DFT results

[DFT (LDA)] NaTl, (110) film, about 8 Å thick, with Cd for the outermost Na: density of states within about 0.2 eV of the Fermi level = 0.684 states/eV per atom
[DFT-PBEsol] orthorhombic ordered TaAs0.5P0.5 (space group Imm2), (010) surface, 6.8 Å film: density of states within about 0.2 eV of the Fermi level = 0.513 states/eV per atom
[DFT-PBE] orthorhombic ordered MoAs0.5P0.5 (space group Pmn2_1), (100) surface, 8.3 Å film: density of states within about 0.2 eV of the Fermi level = 0.785 states/eV per atom
[r2SCAN+rVV10] monoclinic MoReS4 (space group C2/m), 2D form, 2 layers: density of states within about 0.2 eV of the Fermi level = 0.477 states/eV per atom
[DFT-PBEsol] tetragonal HgIn2 (space group I4/mmm), (100) surface, 5.1 Å film: density of states within about 0.2 eV of the Fermi level = 0.461 states/eV per atom
[DFT (LDA)] rhombohedral Cu3Zn (space group R-3m), (11-20) surface, 7.6 Å film: density of states within about 0.2 eV of the Fermi level = 0.288 states/eV per atom
[RPBE] tetragonal CPb3Si2 (space group I-4m2), (100) surface, 6.2 Å film: density of states within about 0.2 eV of the Fermi level = 0.372 states/eV per atom
[DFT-PBE] tetragonal GeNiPd (space group P4/nmm): density of states within about 0.2 eV of the Fermi level = 0.178 states/eV per atom
[PW91] C54 Ge2Ti, (100) surface, 3.8 Å film: density of states within about 0.2 eV of the Fermi level = 0.691 states/eV per atom
[DFT-PBEsol] hexagonal MnSb: density of states within about 0.2 eV of the Fermi level = 0.611 states/eV per atom, spin polarisation near the Fermi level = -5.85 %, largest spin moment on one atom = 3.159 μB; vs lab value: ordered moment 3.3 μB (NiAs type, powder, for Mn, 293 K, magnetic form factor extrapolated to zero scattering vector, neutron diffraction)
[optB88-vdW] monoclinic As2Br2PtTa (space group Pm), 2D form, 1 layer: density of states within about 0.2 eV of the Fermi level = 0.502 states/eV per atom
[DFT-PBE] WMoGe2Si2 (space group C2/m), (100) surface, 8.1 Å film: density of states within about 0.2 eV of the Fermi level = 0.668 states/eV per atom
[RPBE] tetragonal SiZr2 (space group I4/mcm), (101) surface, 8.2 Å film: density of states within about 0.2 eV of the Fermi level = 0.863 states/eV per atom
[DFT-PBE] HfTiSi2 (space group P21/m): density of states within about 0.2 eV of the Fermi level = 0.270 states/eV per atom
[revPBE] CuFeOSe (space group P3m1), (11-20) surface, 3.5 Å film (remark: not the ground state): density of states within about 0.2 eV of the Fermi level = 0.888 states/eV per atom, spin polarisation near the Fermi level = -16.42 %, largest spin moment on one atom = 3.116 μB
[PW91] hexagonal GeNi2 (space group P6_3/mmc), (11-20) surface, 4.0 Å film: density of states within about 0.2 eV of the Fermi level = 1.061 states/eV per atom
[DFT (LDA)] Bi2Te3-type In2Te3 (space group R-3m), 2D form, 1 layer: density of states within about 0.2 eV of the Fermi level = 0.407 states/eV per atom
[DFT-PBEsol] monoclinic Al5Ga (space group C2/m), (100) surface, 12.0 Å film: density of states within about 0.2 eV of the Fermi level = 0.400 states/eV per atom
[DFT-PBEsol] Cu2InLa, (110) slab, about 7 Å thick: density of states within about 0.2 eV of the Fermi level = 0.636 states/eV per atom
[DFT-PBEsol] B2 OsTi, (110) surface, 10.8 Å film: density of states within about 0.2 eV of the Fermi level = 0.626 states/eV per atom
[DFT-PBEsol] NiZnSn2 (space group P-3m1), (10-10) surface, 3.6 Å film: density of states within about 0.2 eV of the Fermi level = 0.674 states/eV per atom
[optB88-vdW] rhombohedral Bi2GeSe2Te2 (space group R-3m), (10-11) surface, 10.7 Å film (remark: doubtful): density of states within about 0.2 eV of the Fermi level = 0.200 states/eV per atom
[DFT-r2SCAN] orthorhombic HfPtSi2 (space group Pmc2_1), (010) surface, 13.6 Å film: density of states within about 0.2 eV of the Fermi level = 0.502 states/eV per atom
[DFT-PBEsol] tetragonal PtYZn (space group I4mm), (110) surface, 7.5 Å film: density of states within about 0.2 eV of the Fermi level = 0.538 states/eV per atom
[r2SCAN+rVV10] Tl2VCS (space group P-6m2), (11-20) surface, 6.8 Å film: density of states within about 0.2 eV of the Fermi level = 0.411 states/eV per atom, spin polarisation near the Fermi level = 83.70 %
[rSCAN] trigonal Ge2P2Te (space group P-3m1), 2D form, 1 layer: density of states within about 0.2 eV of the Fermi level = 0.353 states/eV per atom
[DFT-PBE] monoclinic Cs4FN (space group C2/m), (010) surface, 9.0 Å film (remark: doubtful): density of states within about 0.2 eV of the Fermi level = 0.580 states/eV per atom
[DFT-r2SCAN] orthorhombic CuTi (space group Pnma), (100) surface, 5.2 Å film: density of states within about 0.2 eV of the Fermi level = 1.390 states/eV per atom
[AM05] trigonal NNbTa (space group P3m1): density of states within about 0.2 eV of the Fermi level = 0.366 states/eV per atom, mean Fermi velocity = 6.610 10⁵ m/s
[DFT-PBE] Li4Mg (space group C2/m), (100) surface, 20.5 Å film: density of states within about 0.2 eV of the Fermi level = 0.535 states/eV per atom
[DFT-PBE] bcc Fe (space group Im-3m): density of states within about 0.2 eV of the Fermi level = 0.957 states/eV per atom, mean Fermi velocity = 3.896 10⁵ m/s, spin polarisation near the Fermi level = 46.26 %, largest spin moment on one atom = 2.255 μB; vs lab value: ordered moment 2.18 μB (for Fe, net of 3d and 4s parts, neutron diffraction)
[DFT-PBEsol] rhombohedral NiRuSi4 (space group R-3m), (11-20) surface, 7.7 Å film (remark: doubtful): density of states within about 0.2 eV of the Fermi level = 0.402 states/eV per atom